{"formula": "Ba2NCl", "sg": "R-3m", "case": "electrons in the conduction band", "xc": "HSE06 + spin-orbit coupling", "S at carrier concentration 1e+18 cm⁻³ and T = 300 K [μV K⁻¹]": -528, "S at carrier concentration 1e+19 cm⁻³ and T = 300 K [μV K⁻¹]": -331, "S at carrier concentration 1e+20 cm⁻³ and T = 300 K [μV K⁻¹]": -150, "S at carrier concentration 1e+21 cm⁻³ and T = 300 K [μV K⁻¹]": -40}
{"formula": "rhodium(III) sulfide (Rh2S3)", "sg": "Pbcn", "case": "hole-type charge carriers", "xc": "r²SCAN + spin-orbit coupling", "remark": "The undoped crystal's own electrons and holes change the coefficient by 10 μV/K or more up to 10¹⁹ per cm³ at 600 K and up to 10²⁰ at 900 K, and the second set's often at heavier doping and lower temperature too. Those values hang on the gap, and on giving electrons and holes the same relaxation time. r2SCAN usually makes a gap too narrow. HSE06 gives these bands a gap of 1.15 eV", "S at carrier concentration 1e+18 cm⁻³ and T = 300 K [μV K⁻¹]": 466, "S at carrier concentration 1e+19 cm⁻³ and T = 300 K [μV K⁻¹]": 272, "S at carrier concentration 1e+20 cm⁻³ and T = 300 K [μV K⁻¹]": 110, "S at carrier concentration 1e+21 cm⁻³ and T = 300 K [μV K⁻¹]": 73}
{"formula": "laurionite-type strontium hydroxide iodide", "case": "electrons in the conduction band", "xc": "r²SCAN + spin-orbit coupling", "S at carrier concentration 1e+18 cm⁻³ and T = 300 K [μV K⁻¹]": -348, "S at carrier concentration 1e+19 cm⁻³ and T = 300 K [μV K⁻¹]": -164, "S at carrier concentration 1e+20 cm⁻³ and T = 300 K [μV K⁻¹]": -46}
{"formula": "PaCs2F7", "sg": "C2/c", "case": "electrons in the conduction band", "xc": "HSE06 + spin-orbit coupling", "remark": "The electrons are so heavy that they may hop rather than move in bands, which the calculation assumes", "S at carrier concentration 1e+18 cm⁻³ and T = 300 K [μV K⁻¹]": -825, "S at carrier concentration 1e+19 cm⁻³ and T = 300 K [μV K⁻¹]": -627, "S at carrier concentration 1e+20 cm⁻³ and T = 300 K [μV K⁻¹]": -428, "S at carrier concentration 1e+21 cm⁻³ and T = 300 K [μV K⁻¹]": -228}